{"compound": "Ir5NiLa8", "space_group": "I-4, No. 82", "method": "DFT-r2SCAN", "unscreened plasma frequency [eV]": 2.59, "rms band velocity at the Fermi level [×10⁵ m/s]": 3.87, "ρ0λ product [×10⁻¹⁶ Ω m²]": 30.0, "ωp,min [eV]": 2.50, "maximum plasma frequency [eV]": 2.64, "ρ × λ (best axis) [×10⁻¹⁶ Ω m²]": 29.1}
{"compound": "Al7Au3Sm", "space_group": "R-3c, No. 167", "method": "DFT-r2SCAN", "average Bader volume of Sm [Å³]": 18.5, "average Bader volume of Au [Å³]": 35.6, "average Bader volume of Al [Å³]": 10.4}